Calculated properties

Task: estimate the TASK result for O vacancy in the vicinity of the a-InGaZn4O7/a-Al2O3 interface (2.1 Å from interface 2 in a-Al2O3, coordinated by 3 Al) (remark: one site in one model; a metastable level in HSE06; not converged with the cell's size; the same calculation in HSE06 missed its lab check).
Answer: defect level (+1/0) above EV of a-InGaZn4O7 1.57 eV

Q: What does DFT-r2SCAN give for V_O with added H near the a-HfO2/a-InGaZn4O7 interface (a-InGaZn4O7 side of interface 1, d = 0.6 Å) (remark: one site in one model; one charge is only metastable; the passivant doesn't stay bonded at the defect; a nearby site is lower; a lower state of another sort isn't counted; includes a wider rearrangement of the stack; its depth differs with its charge; the same calculation in HSE06 missed its lab check)?
A: The defect level (+3/+2) above EV of a-InGaZn4O7 is 3.77 eV.